Within r2SCAN, an O atom (bonded to 4 In; to 3 In without the defect; 3.94 Å from the defect) at an O vacancy holding one H (charge +1; as H on metal; the missing O was bonded to 4 In; nearest metals In at 2.1 Å, In at 2.2 Å, In at 2.3 Å, In at 3.0 Å and Ga at 3.3 Å) in amorphous In-Ga mixed oxide with a molar In-to-Ga ratio of 3:1 (remark: not checked against measurements; a learned potential made the glass; without the cell's charged background, about 0.2 eV higher per unit of positive charge; with the core hole its sign may differ) is found to have an initial-state O 1s binding-energy shift (relative to its element's mean in the defect-free film) of -0.16 eV and an initial-state O 1s binding-energy shift (relative to the same atom without the defect) of 0.20 eV.
Within PBEsol ΔSCF on r2SCAN+rVV10 geometries, a surface Ga atom (bonded to 3 As, and to N of the adsorbate; 0.4 Å below the adsorbate-free surface's top heavy atom) beside intact adsorbed pyridine on bare GaAs(110) (coverage 0.74 per nm²) (remark: its lab check passed, but had no case like this) is found to have a core-level Ga 2p3/2 binding-energy shift (relative to the substrate's own line) of 0.08 eV.
A surface Ir atom (bonded to 9 Ir, and to N of the adsorbate; 0.1 Å above the adsorbate-free surface's top heavy atom; one of 2 alike) beside the adsorbed product of the step NH3 → NH2* + H* (NH3 dissociates at a bond to H) on bare Ir(111) (coverage 0.98 per nm²) was studied in RPBE ΔSCF on r2SCAN+rVV10 geometries (remark: the product may have lower forms), where its core-level Ir 4f7/2 binding energy (from the Fermi level, calibrated to one measured line) equals 60.63 eV and its core-level Ir 4f7/2 binding-energy shift (relative to the substrate's own line) equals -0.18 eV.
Within r2SCAN+rVV10//rev-vdW-DF2, CHNH$_{2}$ adsorbed on the TiSi$_{2}$ (131) facet terminated by silicon and titanium (C54 structure, a axis shortest, c axis longest) (remark: the same calculation in rev-vdW-DF2 missed its lab check) is found to have a formation energy (against CH4(g), NH3(g) and H2(g)) of 0.46 eV.
Within PBE0-D3(BJ)//ωB97X-D3(BJ), cleavage of the CHCl–F bond in gas-phase CHFCl (remark: not checked against measurements; a ground state's spin is unsure) is found to have a bond dissociation energy at 0 K of 5.05 eV.
Within PBEsol ΔSCF on r2SCAN+rVV10 geometries, an O atom (in CO2; bonded to C, and to Si of the surface) of reacted CO2 (inserted into a surface Si-Si bond) on 2×1-reconstructed Si(100) slab with both atoms of every dimer singly H-terminated (surface coverage 0.85 nm⁻²) (remark: not checked against measurements; other products may be lower) is found to have a core-level O 1s binding-energy shift (relative to O bonded to C in gaseous CO2) of -4.60 eV.
The reaction O-H* + Ru(EtCp)2 → O-Ru(EtCp)* + EtCpH (Ru(EtCp)2 = bis(ethylcyclopentadienyl)ruthenium) at a full inhibitor layer of trimethoxy(propyl)silane (bound by Si(nPr)(OMe)3 + H* → SiC5H13O2* + CH4O; 2.5 per nm²) on amorphous HfO$_{2}$ with 6.7 OH per 100 Å² of surface (cell footprint 1.19 nm², gas pressure set to 10 Pa) was studied in transition-state theory on ωB97M-V//r2SCAN+rVV10 (remark: not checked against measurements; from a constrained structure, not a true saddle; one patch of a glass that a learned potential made; with estimated vibrations), where its Arrhenius activation energy of the reaction from the adsorbed state (250 °C) equals 4.73 eV, its log10 of the rate constant of the reaction from the adsorbed state in s⁻¹ (250 °C) equals -33.1 and its log10 of the reaction probability per collision (250 °C) equals -43.9.
Within B2GP-PLYP-D3(BJ)//ωB97X-D3(BJ), the gas-phase dissociative electron attachment e⁻ + c-Si6H12 → H11Si6⁻ (SMILES [SiH]1[SiH2][SiH2][SiH2][SiH2][SiH2]1) + H (parent molecule: cyclohexasilane) (remark: not checked against measurements) is found to have a thermochemical threshold energy at 0 K of 1.22 eV.
Within r2SCAN, a Ga atom (bonded to 4 O at 1.83 to 1.88 Å) in glassy InGaZnO$_{4}$ (no defects, quench #4) (remark: such values missed their lab check; a learned potential made the glass) is found to have a quadrupole coupling C_Q of ⁷¹Ga of 15.5 MHz and a field-gradient asymmetry η of 0.52.
the gas-phase dissociation Ir(hfac)(C2H4)2⁻ → Ir(C2H4)2 + hfac⁻ (hfac: hexafluoroacetylacetonato) was studied in ωB97M-V//ωB97X-D3(BJ) (remark: not checked against measurements), where its dissociation energy at 0 K equals 1.84 eV.
the reaction Ru(chd)(CO)3* → Ru(CO)3* + chd* on Ru(0001) precovered with 7.5 NH per nm² (1.59 nm² cell, chd: 1,3-cyclohexadiene) was studied in harmonic transition-state theory on rev-vdW-DF2 (remark: this method missed its lab check on clean surfaces' barriers; only an estimate, as no saddle converged; may be too fast, as any rise to the separated fragments isn't counted), where its log10 of the forward rate constant in s⁻¹ (200 °C) equals -4.0, its log10 of the forward rate constant in s⁻¹ (300 °C) equals -0.6, its log10 of the forward rate constant in s⁻¹ (400 °C) equals 1.8 and its log10 of the reaction probability per collision from the gas (300 °C, if the layer doesn't block it) equals 0.0.
Within LAK, BaPtP [P213] (r2SCAN structure) is found to have a product ρλ of resistivity and mean free path (constant mean free path) of 54.3 ×10⁻¹⁶ Ω m².